Calculated properties

compound, case, method, e²qQ/h of ²⁷Al [MHz], EFG asymmetry (V_xx − V_yy)/V_zz, spin-up minus spin-down electron count in the atom's Voronoi cell [electrons], integrated s spin density inside the atomic PAW sphere [electrons], l = 1 component of the spin population in the atom's PAW sphere [electrons], integrated d spin density inside the atomic PAW sphere [electrons]
sapphire (Al₂O₃), "complex formed by a N-for-O substitution and a N-for-O substitution (NO–NO), charge -1, spin 1/2, about C1 symmetry, nucleus: Al with 5 O at 1.87 to 1.98 Å and 1 N at 1.99 Å, 4.58 Å from the atom with the most spin", DFT-HSE06, -2.68, 0.53, 0.027, 0.006, 0.012, 0.006